First-principles data

compound  system  theory  remark  passivation reaction energy (negative if exothermic) exchanging atoms with Cl2 molecules and O2 molecules (Fermi level at mid-gap of Si0.75Ge0.25) [eV]
O dangling bond (backed by one Si) with Cl in place of the O near the interface of SiO2 on Si0.75Ge0.25(001) strained to Si  5.4 Å into the amorphous SiO2 from interface 1  HISS  one site in one model; not checked against measurements  -0.36